Calculated properties

α-HgS
functional: HSE06 hybrid DFT
calculated largest eigenvalue gap in the neighborhood of the Fermi level: 2.285 eV
calculated energy gap between occupied and unoccupied states: 2.285 eV
expt.: band gap = 2.0 eV (α (cinnabar, hexagonal))

HfPd₂Zr₃ in P4mm, tetragonal
functional: r2SCAN meta-GGA
cell length a: 3.316 Å
length of lattice vector c: 10.81 Å
ρ_calc: 9.290 g/cm³
average nearest-neighbor distance ⟨dNN⟩: 2.886 Å
shortest interatomic contact: 2.850 Å

AlGaHgSe₂Te₂ in P1, triclinic
functional: PET-OMAD-S (machine-learned potential)
bulk elastic modulus: 31 GPa

Bi₂In₃Sr₂ in C2/m, monoclinic, (110) face, 9.5-Å-thick slab
functional: HSE06 hybrid DFT
mean density of states in a window of roughly ±0.2 eV centred on EF: 0.358 states/eV per atom